{"formula": "SrCa6O(PO4)4", "sg": "R-3m", "case": "p-type transport", "xc": "HSE06 + SOC", "remark": "The holes are so heavy that they may hop rather than move in bands, which the calculation assumes", "Seebeck coefficient at 300 K (doping 1e+18 per cm³) [μV/K]": 808, "Seebeck coefficient at 300 K (doping 1e+19 per cm³) [μV/K]": 610, "Seebeck coefficient at 300 K (doping 1e+20 per cm³) [μV/K]": 411, "Seebeck coefficient at 300 K (doping 1e+21 per cm³) [μV/K]": 206}